Simulation summary

SrZrW2N6 [C2/c] | HSE | net magnetization 0.00 Bohr magnetons per atom
Ba3ScBi3 [Cmce] | r2SCAN+rVV10 | net magnetization 0.00 Bohr magnetons per atom
Cu(HSO4)2 (copper(II) bisulfate) [P2_1/c] | r2SCAN+U+rVV10 (remark: the magnetic order is undecided) | net magnetization 0.08 Bohr magnetons per atom
LiMgScTeO6 [P1] | r²SCAN | net magnetization 0.00 Bohr magnetons per atom
Au [P4132] | r2SCAN+rVV10 | net magnetization 0.00 Bohr magnetons per atom
HfGe7O16 [P2] | HSE | net magnetization 0.00 Bohr magnetons per atom
V3B7 [C2/m] | r²SCAN | net magnetization 0.00 Bohr magnetons per atom
GdB2C2 [P4/mbm] | r²SCAN | net magnetization 0.00 Bohr magnetons per atom